First-principles data

RPBE//rev-vdW-DF2 run on Cl loss from Al(CH3)2Cl* to give Al(CH3)2* and Cl* on the Al-terminated (001) facet of θ-CuAl2 already covered by 6.8 I adatoms per nm², A = 1.46 nm² (remark: the saddle has no imaginary mode on a rigid slab; the surface itself rearranges; any barrier to entering the layer is left out) finished: apparent activation energy relative to the gas-phase reactant = 1.49 eV
LAK on r2SCAN geometries run on amorphous In-Ga-Zn oxide (In:Ga:Zn = 2:1:3), O atom (bonded to 1 In, 1 Ga and 2 Zn; 3.44 Å from the defect) at interstitial H (charge -1; as a hydroxyl; nearest metals Zn at 2.3 Å, Zn at 2.3 Å, Zn at 2.5 Å, Zn at 2.6 Å and Zn at 2.8 Å) (remark: such values missed their lab check; a learned potential made the glass; metals trap two of the electrons, and in HSE06 such forms are almost never as stable as charge +1; includes a lasting rearrangement of the glass) finished: ¹⁷O QCC (C_Q) = 2.13 MHz
PBEsol run on clean (0001) surface of ruthenium, band of the torsion of CH3 bonded to Si (mixed with the torsion of CH3 bonded to N; one mode per cell) at the reacting site after the step SiMe3* → SiMe2* + Me* (earlier: SiMe3(NMe2) dissociates at its bond to NMe2), simulation cell of 1.0 nm² (remark: not checked against measurements; the product may have lower forms) finished: integrated IR absorption intensity per cell, polarised along the surface normal = 0.3 km/mol
r2SCAN on HSE06 geometries run on wurtzite AlN [P63mc], Ge on Al's site next to interstitial H, charge +1, spin 1/2, about Cs symmetry, nucleus: Al with 4 N at 1.87 to 1.92 Å, 4.04 Å from the atom with the most spin, mean of 2 alike (remark: this charge is never the stable one; the isotropic part lacks core polarization) finished: isotropic ²⁷Al HFCC = 18.0 MHz, b(²⁷Al) = (A_∥ − A_iso)/2 = 1.95 MHz